DFT results

HSE12s+SOC gives ScPd5P (space group P4/mmm) a density of states within about 0.2 eV of the Fermi level of 0.195 states/eV per atom. r2SCAN gives Ca2AlSi (space group Amm2) a density of states within about 0.2 eV of the Fermi level of 0.301 states/eV per atom, a mean Fermi velocity of 4.465 10⁵ m/s, a Drude plasma energy (mean over directions) of 2.573 eV and a resistivity times mean free path, ρλ (mean over directions) of 36.78 10⁻¹⁶ Ω m². mBEEF gives Sr4ZnIn (space group P4/mmm) (ε_[001] = -2.4%, uniaxial) a density of states within about 0.2 eV of the Fermi level of 0.763 states/eV per atom. HSE06 gives TaRu2Sb (space group P4/mmm) (at the lattice parameters of HfRu2Sb) a density of states within about 0.2 eV of the Fermi level of 0.637 states/eV per atom and a mean Fermi velocity of 4.450 10⁵ m/s.